DFT results

| crystal | symmetry | experiment | method | remark | result |
|---|---|---|---|---|---|
| Ca9In10Si12O48 | F222, #22 | - | r2SCAN | - | volume 12 Å³ per atom |
| GaSi3C3N(010) surface | Amm2, #38 | - | r2SCAN | - | surface energy 3.2 J/m² |
| LiMgAl2SbTe3 | Cm, #8 | - | r2SCAN+rVV10 | - | density 4.02 g/cm³; energy above competing phases 31 meV/atom; cohesive energy 3.35 eV/atom |
| HfCo3 | Cmcm | HfCo3 (C15, Fd-3m): saturation moment per atom = 0.09 μB | r2SCAN | - | magnetic moment 0.8 μB per atom |
| Cu6PtO8(110) surface | Immm, #71 | - | r2SCAN | - | surface energy 0.9 J/m² |
| Pb2SeF2 | I4/mmm, #139 | - | r2SCAN+rVV10 | - | volume 20 Å³ per atom |
| Mo7Si15BPO48 | P1, #1 | - | r2SCAN+U | the magnetic order is undecided | magnetic moment 0.0 μB per atom |
| Zr2Fe3Pd(01-15) surface | R-3m, #166 | - | r2SCAN | - | surface energy 2.2 J/m² |